First-principles data

AuPt8Ca3 [R3m] by r²SCAN => shear elastic modulus 65.5 GPa, Young modulus 172 GPa, Poisson ratio 0.32, density ρ 14.3 g/cm^3, incompressibility K 156 GPa, universal anisotropy factor AU 0.28